compound  symmetry  functional  remark  volume [Å³ per atom]
CoCr  Pm3̄m  r²SCAN  doubtful  12.1